cubic NdHg(110) on top of cubic FeSi(110); r2SCAN+rVV10; shortest distance across the interface 2.67 Å; interfacial dipole shift -1.83 eV